Calculated properties

trigonal Pb2ZnSeTe2 (P3m1, #156) by optB88-vdW (remark: doubtful: it includes the strain energy of another functional's geometry) -> formation energy -0.39 eV/atom
Co2PtIrSi4 (Pm) by SCAN (remark: doubtful: it includes the strain energy of another functional's geometry) -> formation energy -0.65 eV/atom
cubic RuCo (Pm-3m, #221) by PBEsol -> formation energy 0.36 eV/atom
ZrGa (Pnma) by PBEsol -> formation energy -0.67 eV/atom
hexagonal Zn2InAlO5 (P6_3/mmc, #194) by r²SCAN (remark: doubtful: it includes the strain energy of another functional's geometry) -> formation energy -2.18 eV/atom
Nb2VN3 (C2/m) by r²SCAN -> formation energy -1.13 eV/atom
WMoN2 (P3m1) by PBEsol -> formation energy -0.25 eV/atom
tetragonal Sr2ZrRuO6 (P4/mmm, #123) by MACE-MPA-0 (machine-learned potential) (remark: not the ground state) -> formation energy -2.62 eV/atom